First-principles data

Within r2SCAN meta-GGA, a 2D sheet of Pt3S2Se4 is found to have a formation enthalpy of -0.44 eV/atom.
Within SevenNet-0 (machine-learned potential), Sc3Ru3Ge2Si (P-62m) is found to have a formation enthalpy of -0.90 eV/atom.
PtSn2NbSe8 (P2/m, monoclinic) was studied in HSE06+D3(BJ) (remark: doubtful: it includes the strain energy of another functional's geometry), where its formation enthalpy equals -0.47 eV/atom.
Y2S3 (Pnma, orthorhombic) was studied in HSE06 hybrid DFT, where its formation enthalpy equals -2.34 eV/atom. When Y2S3 (P21/m) is measured, the formation enthalpy is -1180 kJ/mol, or -2.446 eV/atom (298 K).
Ag4Cu2AsPSe8 (C2) was studied in r2SCAN meta-GGA, where its formation enthalpy equals -0.15 eV/atom.
Within DFT (PBEsol), In2Ti6O (Fm-3m, cubic) is found to have a formation enthalpy of -0.80 eV/atom.
Al3InP2Sb2 (R3m, rhombohedral) was studied in DFT (PBEsol), where its formation enthalpy equals -0.23 eV/atom.
MoVAs4 (Cm, monoclinic) was studied in DFT (PBEsol), where its formation enthalpy equals -0.39 eV/atom.
Within PET-OMAD-S (machine-learned potential), Sc10Sb3As5Se2 (Pm, monoclinic) is found to have a formation enthalpy of -1.36 eV/atom.
Within DFT (PBEsol), Ga2SiGeO6 (P31m, trigonal) is found to have a formation enthalpy of -1.97 eV/atom.
Within DFT (PBEsol), Ga3P2As (C2/m) is found to have a formation enthalpy of -0.24 eV/atom.
Mo2ReSSe5 (Cm) was studied in optB88-vdW (remark: doubtful: it includes the strain energy of another functional's geometry), where its formation enthalpy equals -0.51 eV/atom.
Within DFT (PBEsol), MgBaH4 (Cmcm, orthorhombic) is found to have a formation enthalpy of -0.45 eV/atom.
BiInCs2I6 (R-3, rhombohedral) was studied in r2SCAN+D3(BJ), where its formation enthalpy equals -1.27 eV/atom.
Ga3AlAg4Mg4Ba4 (R3m, rhombohedral) was studied in PET-OMAD-S (machine-learned potential), where its formation enthalpy equals -0.22 eV/atom.
Within DFT (PBEsol), PbO2 (Pnma, orthorhombic) is found to have a formation enthalpy of -0.84 eV/atom. Experiment gives PbO2 (plattnerite, P42/mnm) a formation enthalpy of -277.4 kJ/mol, or -0.9584 eV/atom (298.15 K).